Computed values

According to DFT (LDA), CuAl4 (Ccce) has a lowest q = 0 optical phonon frequency ν_opt (minus sign if imaginary) of 64.95 cm^-1.

Experiment gives V4GaS8 (F-43m) a saturation moment per atom of 0.062 μB. According to DFT (LDA), cubic vanadium gallium sulfide V4GaS8 (F-43m) has a magnetization M of 0.00 μB/atom.

According to DFT (r2SCAN), orthorhombic lead zirconium tin oxide Pb2ZrSnO6 (Amm2) has a theoretical energy gap of 2.96 eV.

At the PET-OMat-S (machine-learned potential) level, MgSn3 (P63/mmc) shows a V/N of 26.1 Å3/atom.

At the DFT-PBEsol level, hexagonal W-Co compound WCo (P-6m2) shows a density of 15.44 g cm⁻³, a nearest-neighbor distance averaged over all atoms of 2.598 angstrom, a lattice parameter along the a axis of 2.690 angstrom, a unit cell dimension c of 4.166 angstrom and an avg. NN distance at the Co site (12 neighbors) of 2.644 angstrom.

At the DFT-PBE level, BaCaF2Cl2 (R-3m) shows a density of 3.189 g cm⁻³, a nearest-neighbor distance averaged over all atoms of 2.749 angstrom, a lattice parameter along the a axis of 4.180 angstrom, a unit cell dimension c of 29.56 angstrom and an avg. NN distance at the Ca site (6 neighbors) of 2.515 angstrom.

At the GFN1-xTB (tight binding) level, tetragonal ordered Ge0.2Si0.8C (I-4m2) (-1.2% uniaxial strain along [110]) shows an effective mass of electrons of 0.42 m0.

At the SevenNet-l3i5 (machine-learned potential) level, ScAlO3 (Cm) (-3.6% uniaxial strain along [001], other dimensions held) shows a strain energy of 9.232 meV atom⁻¹ and a σ (uniaxial, tension positive) of -6.580 GPa.